With DFT (r2SCAN), we obtain for the (001) surface plane of ordered CoGe0.5Si0.5 [P21] (without spin polarization) a surface energy of 1.71 J/m2.
With r2SCAN+rVV10, we obtain for Ru2SnTe [Pmn21] a formation energy of -0.05 eV/atom.
With DFT (r2SCAN), we obtain for Al2SnF8 [P2/c] a density of 3.72 g/cm³, an energy above competing phases of 21 meV/atom and a cohesive energy of 5.04 eV/atom.
With G0W0@r2SCAN (with r2SCAN's spin-orbit coupling added), we obtain for Zn2Sc3In5Sn2O18 [P3] a theoretical least direct gap by G0W0 with spin-orbit coupling of 4.15 eV and a theoretical excess of the least direct gap over the band gap by G0W0 with spin-orbit coupling of 0.02 eV.
Calculations on PbBO3 [R-3] with DFT (r2SCAN) yield a volume of 12.8 Å³/atom.
Calculations on Zn14InGa3O20 [Cmc21] with DFT (r2SCAN) yield a density of 5.85 g/cm³, an energy above competing phases of 36 meV/atom and a cohesive energy of 4.04 eV/atom.
Calculations on the (100) surface plane of Li2SiTeSe2 [Cmc21] (against: water) with HSE06, as a correction to r2SCAN+rVV10 yield an ionisation energy by HSE06 of 5.90 eV and an electron affinity by HSE06 of 3.07 eV.
Calculations on the (111) surface plane of Sr2ThO4 [Pbam] with DFT (r2SCAN) yield an adsorption energy of whole H2 in r2SCAN of -0.16 eV.
Calculations on the (001) surface plane of HfGe [Pnma] with DFT (r2SCAN) yield a work function of 4.07 eV.
Calculations on the (11-2) surface plane of La2RuVO6 [P21/c] with DFT (r2SCAN) yield a surface energy of 1.35 J/m2.
Calculations on CsSc2Hf2N5 [R-3m] with DFT (r2SCAN) yield a shear modulus of 98 GPa and a Young's modulus of 244 GPa.
With r2SCAN+rVV10, we obtain for LiMg4SbTe3 [R3m] a formation energy of -0.86 eV/atom.